First-principles data

| formula | case | theory | remark | result |
|---|---|---|---|---|
| hydrogen-terminated germanium (111) with one Ge-H bond per top-layer atom | etch step Cl2(g) → Cl (on a further Ge) + Cl (on a further Ge), with the surface's Ge-Ge and Ge-Ge parted, and Ge-H formed (the first reaction of Cl2 near the Ge-Ge back bond of (*Ge)2GeCl2; once the site has reacted with 1 HCl), 1.25 nm² cell | HSE06-D3(BJ)//r2SCAN+rVV10 | its k-points omit Γ, so the gap may be too wide | calculated band gap of the thin slab before the reaction step, including surface states 1.87 eV; vacuum-aligned HOMO level of the starting slab -5.40 eV; energy of the lowest unoccupied state of the initial slab, referenced to vacuum -3.53 eV; calculated band gap of the thin slab with adsorbed products, including surface states 1.18 eV |
| Si(100)-(2×1), with one H on each dimer atom | reaction Si-H* + SiH2(NMe2)2 → Si-SiH2(NMe2)* + HNMe2 (ligand exchange on a hydrogen-ended surface), 1.18 nm² cell | HSE06-D3(BJ)//r2SCAN+rVV10 | its k-points omit Γ, so the gap may be too wide | calculated thin-slab band gap including surface states before the reaction 2.12 eV; vacuum-referenced highest occupied level of the unreacted slab -5.50 eV; E<sub>LUMO</sub> of the slab vs. vacuum (before the step) -3.38 eV; calculated transition-state bandgap of the thin slab with surface states included 1.89 eV; calculated E<sub>LUMO</sub> − E<sub>HOMO</sub> of the thin slab after the step (surface states counted, any volatile product removed) 2.12 eV; vacuum-referenced highest occupied level of the reacted slab once any volatile product has desorbed -5.25 eV |
| amorphous SiO<sub>2</sub> terminated with free OH groups at 1.4 per nm² | etch step (*O)3Si(OH) + HF(g) + NH3(g) → (*O)2SiF(OH) + *OH + NH3(g) (HF breaking the Si-O back bond, with NH3 as the proton's relay), at the Si that starts bonded to O at 1.62, O at 1.64, O at 1.64 and O at 1.66 Å, whose 1.66 Å bond breaks, 1.45 nm² cell | r2SCAN+rVV10 | one patch of a glass that a learned potential made; one site of one small amorphous model; the surface is metastable, as it has a lower form | calculated band gap of the thin slab before the reaction step, including surface states 5.78 eV; calculated post-step slab gap (thin slab, incl. surface states, free of gaseous products) 6.00 eV |